Calculated properties

InP(110) clean surface, reaction SiMe3(NMe2) → SiMe3* + NMe2* (dissociative adsorption), 1.47 nm² surface cell by r2SCAN+rVV10 → Si-P distance at the transition state (a bond that the reaction forms) 2.60 Å, N-In distance at the transition state (a bond that the reaction forms) 2.27 Å, Si-N distance at the transition state (a bond that the reaction breaks) 2.09 Å, lower bound on the transition state's imaginary frequency 69 cm-1